Br_Si in ZrSi2(021) (Si termination, depth 5.6 Å), axes c < a < b
functional: r²SCAN+rVV10 on rescaled rev-vdW-DF2 geometries
remark: the same calculation in rev-vdW-DF2 missed its lab check on pure metals
incorporation energy of Br in place of Si (Br supplied by gaseous HBr minus ½ H2, displaced atom going to crystalline Si): 2.47 eV

one W atom replacing one Si atom 0.6 Å under the Si-terminated (111) face of TiSi2 in the C54 structure, c > b > a cell setting
functional: RPBE on rescaled rev-vdW-DF2 geometries
remark: the same calculation in rev-vdW-DF2 missed its lab check on pure metals; the clean surface is partly reconstructed
substitutional energy of W at the Si site (μ_W and μ_Si from the pure solids): 2.58 eV
segregation energy ΔE_seg referenced to a like site 4.4 Å beneath the surface (negative values favour this site): 0.69 eV

single substitutional F impurity in the surface plane of Ir(100), F shifts off the site during geometry optimization
functional: BEEF-vdW on rescaled rev-vdW-DF2 geometries
remark: the same calculation in rev-vdW-DF2 missed its lab check on pure metals; the real surface reconstructs, unlike this one
incorporation energy of F in place of Ir (F supplied by gaseous HF minus ½ H2, displaced atom going to crystalline Ir): 0.59 eV
segregation energy ΔE_seg referenced to a like site 3.8 Å beneath the surface (negative values favour this site): -3.75 eV

substitutional P at the Mo site 0.6 Å below the Si-terminated Mo3Si(110) surface, P shifts off the site during geometry optimization
functional: RPBE on rescaled rev-vdW-DF2 geometries
remark: the same calculation in rev-vdW-DF2 missed its lab check on pure metals
P-on-Mo defect formation energy E_f (chemical potentials: gas-phase PH3 − 3/2 H2 for P, elemental solid for Mo): 0.87 eV
segregation energy ΔE_seg referenced to a like site 4.1 Å beneath the surface (negative values favour this site): -0.26 eV

substitutional Mo at the Co site 2.1 Å below the Al/Co-terminated CoAl(110) surface
functional: BEEF-vdW on rescaled rev-vdW-DF2 geometries
remark: the same calculation in rev-vdW-DF2 missed its lab check on pure metals
Mo-on-Co substitutional formation energy E_form with chemical potentials from the elemental solids (Co ferromagnetic): 1.74 eV
segregation energy ΔE_seg referenced to a like site 4.1 Å beneath the surface (negative values favour this site): -0.54 eV

single F_Mo defect on a site 4.0 Å under the stepped (321) surface of Mo, F shifts off the site during geometry optimization
functional: rev-vdW-DF2
remark: this method missed its lab check on pure metals
incorporation energy of F in place of Mo (F supplied by gaseous HF minus ½ H2, displaced atom going to crystalline Mo): 3.66 eV

Hf_Si in NiSi2(111) (Si termination, depth 1.4 Å)
functional: BEEF-vdW on rescaled rev-vdW-DF2 geometries
remark: the same calculation in rev-vdW-DF2 missed its lab check on pure metals
substitutional energy of Hf at the Si site (μ_Hf and μ_Si from the pure solids): 0.65 eV
segregation energy ΔE_seg referenced to a like site 4.6 Å beneath the surface (negative values favour this site): 0.56 eV

Ga substituting for one Ti atom at a depth of 4.2 Å in Al-terminated γ-TiAl(110), hkl relative to the axes of the 4-atom unit cell
functional: rev-vdW-DF2
remark: this method missed its lab check on pure metals
Ga-on-Ti defect formation energy E_f (chemical potentials: gas-phase GaH3 − 3/2 H2 for Ga, elemental solid for Ti): -1.44 eV

I in place of one Co atom in the top plane of the Co/Si-terminated CoSi2(110) surface, I relaxes off the site
functional: rev-vdW-DF2
remark: this method missed its lab check on pure metals
ΔE_sub for μ(I) = E(HI gas) − ½ E(H2 gas) and μ(Co) = E(FM solid Co): -0.22 eV
segregation energy ΔE_seg referenced to a like site 3.8 Å beneath the surface (negative values favour this site): -5.03 eV

W_Rh defect 4.0 Å below the Rh(110) surface
functional: BEEF-vdW on rescaled rev-vdW-DF2 geometries
remark: the same calculation in rev-vdW-DF2 missed its lab check on pure metals
substitutional energy of W at the Rh site (μ_W and μ_Rh from the pure solids): -1.14 eV
segregation energy ΔE_seg referenced to a like site 5.2 Å beneath the surface (negative values favour this site): -0.08 eV

single I_Si defect 0.5 Å beneath the Si-terminated t-WSi2(112) surface, I shifts off the site during geometry optimization
functional: r²SCAN+rVV10 on rescaled rev-vdW-DF2 geometries
remark: the same calculation in rev-vdW-DF2 missed its lab check on pure metals
incorporation energy of I in place of Si (I supplied by gaseous HI minus ½ H2, displaced atom going to crystalline Si): -0.72 eV
segregation energy ΔE_seg referenced to a like site 4.4 Å beneath the surface (negative values favour this site): -5.29 eV

substitutional Cl at the Mo site 1.7 Å below the Si-terminated (10-11) surface of hexagonal MoSi2, Cl shifts off the site during geometry optimization
functional: rev-vdW-DF2
remark: this method missed its lab check on pure metals; a host atom moved far off its site; metastable, as a structure with a displaced host atom lies lower
incorporation energy of Cl in place of Mo (Cl supplied by gaseous HCl minus ½ H2, displaced atom going to crystalline Mo): 1.69 eV